Within SOGGA, Cu2GeS3 (Imm2) (-1.2% uniaxial strain along [001]) is found to have a V/N of 17.7 Å^3/atom. GaAl4N2Sb3 (I-4m2) was studied in AM05, where its V/N equals 19.4 Å^3/atom.